DFT results

sphalerite TeZn(110), 4.4 Å slab; DFT (PBE); surface energy: 0.19 J/m2; vs measured: surface energy 0.56 J/m² ((110) face, fracture energy, fracture experiments)
ordered Ta$_{0.5}$Nb$_{0.5}$Te$_{2}$ (P$\bar{6}$m2), V$_{Te}^{×}$ (next to 3 Ta), 24 atoms per supercell, pure elements as reference; DFT-LDA (remark: doubtful: it includes the strain energy of another functional's geometry); formation energy: 2.72 eV